amorphous InGaZnO4 cooled from the melt at 3 K/ps, Ga atom (bonded to 4 O; 3.79 Å from the defect) at interstitial H (charge +1; as a hydroxyl; nearest metals Ga at 2.5 Å, In at 2.7 Å, Ga at 2.9 Å, In at 3.1 Å and Zn at 3.1 Å) by HSE06 on r2SCAN geometries (remark: such values missed their lab check; a learned potential made the glass) → ⁷¹Ga quadrupolar coupling constant C_Q 18.4 MHz
amorphous ternary oxide containing gallium and zinc in a mole ratio of 2 to 1, Ga atom (bonded to 4 O; 3.97 Å from the defect) at an O vacancy with two H 3.4 and 5.8 Å away (charge +2; as one H on metal and a hydroxyl; the missing O was bonded to 2 Ga and 1 Zn; the metals nearest to the vacant site are Ga at 1.7 Å, Ga at 2.0 Å, Zn at 2.2 Å, Ga at 3.3 Å and Zn at 3.4 Å) by LAK on r2SCAN geometries (remark: such values missed their lab check; a learned potential made the glass; includes a lasting rearrangement of the glass) → ⁷¹Ga quadrupolar coupling constant C_Q 17.7 MHz
amorphous In-Ga oxide (In:Ga = 1:1), Ga atom (bonded to 4 O; 3.62 Å from the defect) at an O vacancy holding one H (charge +1; as H on metal; the missing O was bonded to 1 In and 2 Ga; nearest metals Ga at 1.6 Å, In at 2.2 Å, Ga at 2.8 Å, In at 3.4 Å and Ga at 3.6 Å) by r²SCAN (remark: such values missed their lab check; a learned potential made the glass; includes a lasting rearrangement of the glass) → ⁷¹Ga quadrupolar coupling constant C_Q -18.7 MHz, EFG asymmetry parameter η 0.77
amorphous Ga2O3, Ga atom (bonded to 5 O at 1.86 to 2.08 Å), defect-free, quenched sample 7 by r2SCAN with semicore states (remark: such values missed their lab check; a learned potential made the glass) → ⁷¹Ga quadrupolar coupling constant C_Q -21.9 MHz
amorphous ternary oxide containing gallium and zinc in a mole ratio of 1 to 1, Ga atom (bonded to 4 O; 3.80 Å from the defect) at interstitial H (charge -1; as H on metal; nearest metals Ga at 1.6 Å, Ga at 2.5 Å, Zn at 2.7 Å, Ga at 2.8 Å and Zn at 3.0 Å) by HSE06 on r2SCAN geometries (remark: such values missed their lab check; a learned potential made the glass; usually not the lowest form at this charge; includes a lasting rearrangement of the glass) → ⁷¹Ga quadrupolar coupling constant C_Q 15.7 MHz
amorphous ternary oxide containing indium and gallium in a mole ratio of 1 to 5, Ga atom (bonded to 4 O; 3.86 Å from the defect) at interstitial H (charge -1; as H on metal; nearest metals Ga at 1.6 Å, In at 2.1 Å, Ga at 3.0 Å, Ga at 3.0 Å and Ga at 3.3 Å) by HSE06 on r2SCAN geometries (remark: such values missed their lab check; a learned potential made the glass; usually not the lowest form at this charge) → ⁷¹Ga quadrupolar coupling constant C_Q 10.7 MHz
amorphous ternary oxide containing indium and gallium in a mole ratio of 1 to 2, Ga atom (neighbours O at 1.84, 1.95, 1.99 and 2.02 Å; H at 1.71 Å; nearest metal Ga at 2.97 Å; 1.71 Å from the defect) at an O vacancy holding one H (charge +1; as H on metal; the missing O was bonded to 3 In and 1 Ga; nearest metals Ga at 1.9 Å, In at 2.1 Å, In at 2.3 Å, In at 2.7 Å and In at 3.6 Å) by LAK on r2SCAN geometries (remark: such values missed their lab check; a learned potential made the glass) → ⁷¹Ga quadrupolar coupling constant C_Q -7.3 MHz, EFG asymmetry parameter η 0.68
amorphous Ga-Zn oxide (Ga:Zn = 1:2), Ga atom (bonded to 4 O; 3.32 Å from the defect) at an O vacancy holding one H (charge +1; as H on metal; the missing O was bonded to 1 Ga and 2 Zn; nearest metals Ga at 1.7 Å, Zn at 1.9 Å, Zn at 3.3 Å, Zn at 3.3 Å and Ga at 3.3 Å) by HSE06 on r2SCAN geometries (remark: such values missed their lab check; a learned potential made the glass) → ⁷¹Ga quadrupolar coupling constant C_Q -21.4 MHz
a-In–Ga–Zn–O with cation ratio In:Ga:Zn = 1:4:1, Ga atom (bonded to 5 O; 2.78 Å from the defect) at interstitial H (charge +1; as a hydroxyl; nearest metals Ga at 2.4 Å, Ga at 2.4 Å, Zn at 2.4 Å, Ga at 2.8 Å and Zn at 3.1 Å) by HSE06 on r2SCAN geometries (remark: such values missed their lab check; a learned potential made the glass; the sign means little, as η is near 1) → ⁷¹Ga quadrupolar coupling constant C_Q -11.1 MHz
amorphous ternary oxide containing gallium and zinc in a mole ratio of 5 to 1, Ga atom (bonded to 4 O; 2.48 Å from the defect) at an O vacancy (charge +2; the missing O was bonded to 3 Ga and 1 Zn; nearest metals Zn at 2.3 Å, Ga at 2.4 Å, Ga at 2.5 Å, Ga at 2.6 Å and Ga at 3.2 Å) by HSE06 on r2SCAN geometries (remark: such values missed their lab check; a learned potential made the glass; includes a lasting rearrangement of the glass) → ⁷¹Ga quadrupolar coupling constant C_Q -17.7 MHz
amorphous In-Ga-Zn oxide (In:Ga:Zn = 1:2:1), Ga atom (bonded to 4 O at 1.81 to 1.87 Å) (the lower in coupling of 2 such), defect-free, quenched sample 6 by r2SCAN with semicore states (remark: such values missed their lab check; a learned potential made the glass) → ⁷¹Ga quadrupolar coupling constant C_Q 11.4 MHz
a-In–Ga–Zn–O with cation ratio In:Ga:Zn = 1:1:2, Ga atom (bonded to 4 O; 3.34 Å from the defect) at an O vacancy (charge +2; the missing O was bonded to 4 Zn; nearest metals Zn at 2.2 Å, Zn at 2.5 Å, Zn at 2.6 Å, Ga at 3.3 Å and Ga at 3.6 Å) by HSE06 on r2SCAN geometries (remark: such values missed their lab check; a learned potential made the glass) → ⁷¹Ga quadrupolar coupling constant C_Q 19.3 MHz
amorphous In-Ga-Zn oxide (In:Ga:Zn = 2:1:3), Ga atom (bonded to 4 O; 2.30 Å from the defect) at interstitial H (charge -1; as a hydroxyl; nearest metals Ga at 2.3 Å, Zn at 2.6 Å, Ga at 2.6 Å, In at 2.8 Å and In at 2.8 Å) by r²SCAN (remark: such values missed their lab check; a learned potential made the glass; metals trap two of the electrons, and in HSE06 such forms are almost never as stable as charge +1; includes a lasting rearrangement of the glass) → ⁷¹Ga quadrupolar coupling constant C_Q -6.6 MHz, EFG asymmetry parameter η 0.54
amorphous ternary oxide containing gallium and zinc in a mole ratio of 1 to 5, Ga atom (bonded to 4 O; 3.70 Å from the defect) at an O vacancy holding two H (charge 0; as two H on metals; the missing O was bonded to 4 Zn; nearest metals Zn at 1.6 Å, Zn at 2.1 Å, Zn at 2.1 Å, Zn at 2.7 Å and Zn at 3.5 Å) by r²SCAN (remark: such values missed their lab check; a learned potential made the glass; includes a lasting rearrangement of the glass) → ⁷¹Ga quadrupolar coupling constant C_Q 8.5 MHz, EFG asymmetry parameter η 0.66
amorphous In-Ga-Zn oxide (In:Ga:Zn = 5:1:6), Ga atom (bonded to 5 O; 2.95 Å from the defect) at interstitial H (charge -1; as H on metal; nearest metals In at 1.8 Å, Ga at 2.2 Å, Zn at 2.6 Å, Zn at 2.7 Å and Ga at 2.9 Å) by r²SCAN (remark: such values missed their lab check; a learned potential made the glass; usually not the lowest form at this charge) → ⁷¹Ga quadrupolar coupling constant C_Q 14.1 MHz, EFG asymmetry parameter η 0.24
a-In–Ga–Zn–O with cation ratio In:Ga:Zn = 2:3:1, Ga atom (bonded to 5 O at 1.88 to 1.98 Å), non-defective cell, melt-quench realization 4 by LAK on r2SCAN geometries (remark: such values missed their lab check; a learned potential made the glass) → ⁷¹Ga quadrupolar coupling constant C_Q 15.5 MHz